First-principles data

[r²SCAN+rVV10] Fm-3m RbH(100) on Fd-3m MgAl2O4(100): d_min (film–substrate) = 1.76 angstrom
[r²SCAN+rVV10] R-3m PtCoO2(0001) on a Fm-3m strontium telluride (100) substrate: d_min (film–substrate) = 2.59 angstrom, interfacial dipole = 2.48 eV
[r²SCAN+rVV10] Im-3m niobium(111) on a Cmce potassium peroxide (111) substrate: d_min (film–substrate) = 1.82 angstrom, interfacial dipole = 2.49 eV
[r²SCAN+rVV10] Pmmn Cu3Al(100) on a Fd-3m TiW(111) [bcc (111)] substrate: d_min (film–substrate) = 2.46 angstrom
[r²SCAN+rVV10] Fm-3m cobalt disilicide (111) on a P-3m1 Li2CeN2(0001) substrate: d_min (film–substrate) = 1.87 angstrom, interfacial dipole = 3.58 eV
[r²SCAN+rVV10] Pbcn W2C(101) on Imm2 SrSi6N8(110), fit 2: d_min (film–substrate) = 1.83 angstrom
[r²SCAN+rVV10] P-3m1 platinum diselenide (0001) on a P4_12_12 silica(101) substrate: d_min (film–substrate) = 2.11 angstrom, interfacial dipole = -2.29 eV
[r²SCAN+rVV10] Fm-3m silver(111) on a R3m IGZO(11-20) substrate: d_min (film–substrate) = 2.40 angstrom, interfacial dipole = -0.205 eV
[r²SCAN+rVV10] Fm-3m aluminum(111) on a P6_3/mmc gallium selenide (0001) substrate: d_min (film–substrate) = 3.26 angstrom, interfacial dipole = -0.0248 eV
[r²SCAN+rVV10] I4/mmm indium(101) on an Ia-3 lanthanum oxide (110) substrate: d_min (film–substrate) = 2.20 angstrom, interfacial dipole = 2.16 eV
[r²SCAN+rVV10] P6/mmm LaCu2(10-10) on I-4 BPO4(100): d_min (film–substrate) = 1.97 angstrom, interfacial dipole = -2.30 eV
[r²SCAN+rVV10] Cmcm YGe(111) on a Fm-3m calcium oxide (100) substrate: d_min (film–substrate) = 2.28 angstrom, interfacial dipole = 2.05 eV
[r²SCAN+rVV10] P-6m2 WC(10-10) on F-43m GaSb(100): d_min (film–substrate) = 2.19 angstrom
[r²SCAN+rVV10] Fm-3m copper(100) on a Cmc2_1 Bi2GeO5(100) substrate: d_min (film–substrate) = 1.92 angstrom, interfacial dipole = 1.10 eV
[r²SCAN+rVV10] Pnma IrSi(101) on I4/mmm Ba2SnO4(001): d_min (film–substrate) = 1.73 angstrom, interfacial dipole = 4.18 eV
[r²SCAN+rVV10] Pm-3n Nb3Te(110) on a F-43m indium arsenide (110) substrate: d_min (film–substrate) = 2.58 angstrom, interfacial dipole = -1.11 eV
[r²SCAN+rVV10] P6_3/mmc PtSb(10-10) on a P4/nmm lanthanum copper oxysulfide (001) substrate: d_min (film–substrate) = 2.46 angstrom, interfacial dipole = -0.0139 eV
[r²SCAN+rVV10] P-6m2 NbN(10-12) on I-4 ZnAl2Te4(100): d_min (film–substrate) = 2.66 angstrom, interfacial dipole = -1.28 eV
[r²SCAN+rVV10] P-3m1 Ag2F(10-10) on I-42d CuInS2(101): d_min (film–substrate) = 2.05 angstrom, interfacial dipole = -0.435 eV
[r²SCAN+rVV10] P-6m2 NbN(10-10) on P-42m AgIn5Se8(001): d_min (film–substrate) = 2.28 angstrom, interfacial dipole = 0.0766 eV
[r²SCAN+rVV10] P213 RhSi(100) on P21/c HfO2(11-1): d_min (film–substrate) = 1.69 angstrom, interfacial dipole = 0.644 eV
[r²SCAN+rVV10] Im-3m tantalum(110) on an I4/mcm strontium disulfide (001) substrate: d_min (film–substrate) = 2.43 angstrom, interfacial dipole = -0.0978 eV
[r²SCAN+rVV10] P6/mmm aluminum diboride (10-12) on a P2_12_12_1 arsenic pentoxide (100) substrate: d_min (film–substrate) = 1.49 angstrom, interfacial dipole = -2.23 eV
[r²SCAN+rVV10] Fm-3m neodymium monoselenide (100) on a F-43m zinc telluride (100) substrate: d_min (film–substrate) = 3.04 angstrom, interfacial dipole = -1.56 eV